Computed values

| crystal | symmetry | functional | remark | heat of formation [eV/atom] | experiment |
|---|---|---|---|---|---|
| AlAsS₄ | I4̄, #82 | optB88-vdW | doubtful: it includes the strain energy of another functional's geometry | -0.6 | - |
| ordered Sr₀.₅Ca₀.₅N₂ | C2, #5 | optB88-vdW | doubtful: it includes the strain energy of another functional's geometry | -0.7 | - |
| AuSn₂ | Pnnm, #58 | DFT (PBEsol) | - | -0.2 | AuSn2 (Pbca): formation enthalpy -10.14 kcal/mol (298.15 K) |
| CsAuZnSe2 | Cmme | DFT (PBEsol) | - | -0.7 | - |
| CuInSn | Ima2, #46 | DFT-LDA | doubtful: it includes the strain energy of another functional's geometry | 0.0 | - |
| Ti₃C₂N | I4/mmm, #139 | PET-OMAD-S (machine-learned potential) | - | -1.3 | - |
| B19 TiPd | Pmma, #51 | rMS-RPBEl | - | -0.6 | - |
| ordered Mg₀.₂Cd₀.₈Te₀.₄S₀.₆ | Cm, #8 | PET-OMat-S (machine-learned potential) | - | -0.7 | - |
| La₂Ag₂SiAl | P3m1, #156 | PET-OMat-S (machine-learned potential) | - | -0.4 | - |
| ZrSn3S5Se3 | R3m | MACE-MPA-0 (machine-learned potential) | - | -0.6 | - |
| CdY3C | Pm-3m | r²SCAN-L | - | -0.4 | - |
| Cd2HgO3 | R-3m | r²SCAN+D3(BJ)-ATM | - | -1.0 | - |
| BiAlO₂S | P4mm, #99 | LAK | - | -1.8 | - |
| KNS₃ | R3m, #160 | r2SCAN meta-GGA | - | -0.1 | - |
| PbZn3S4 | P-43m | MACE-MPA-0+D3(BJ) (machine-learned potential) | - | -0.6 | - |
| PbSn5Se6 | C2/m | PET-MAD-S 1.6 (machine-learned potential) | - | -0.5 | - |
| KLaSSe | R3m, #160 | DFT (PBEsol) | - | -1.9 | - |
| SrCuGe | I4₁md, #109 | HSE06 hybrid DFT | - | -0.4 | - |
| MgAl₂Se₄ | Cccm, #66 | HSE06 hybrid DFT | - | -1.0 | - |
| ordered Zr₂Si₀.₅Ge₀.₅ | Imma, #74 | PET-OMat-S (machine-learned potential) | - | -0.7 | - |
| V₂Pt₃ | I4/mmm, #139 | DFT-LDA | - | -0.6 | - |
| Ba₄SrAu₂S₇O | Cm, #8 | r2SCAN meta-GGA | - | -1.7 | - |
| Sb₂SnSe₅ | P1, #1 | rVV10 | - | -0.2 | - |
| anti-NiAs-type NbN | - | DFT (PBEsol) | - | -1.4 | NbN (phase not stated): formation enthalpy -236.4 kJ/mol (298.15 K) |
| Y₃Au₃Ag₃Al₂Ga | Imm2, #44 | DFT (PBEsol) | - | -0.6 | - |
| YInSe₂ | R3m, #160 | r2SCAN meta-GGA | - | -1.5 | - |
| CrCu₈ | I4/mmm, #139 | r2SCAN meta-GGA | - | 0.1 | - |
| CsBe₄P₂As | P4/mmm, #123 | PET-MAD-S 1.6 (machine-learned potential) | - | -0.4 | - |
| ScPt2Ga4 | R-3m | r2SCAN meta-GGA | - | -0.8 | - |
| GaAlTeSSe | P1, #1 | DFT-LDA | doubtful: it includes the strain energy of another functional's geometry | -0.6 | - |
| Ti₅Cr | Cmmm, #65 | DFT-LDA | doubtful: it includes the strain energy of another functional's geometry | 0.0 | - |
| TaNb2Cu6In3 | Cmmm | r2SCAN meta-GGA | - | 0.1 | - |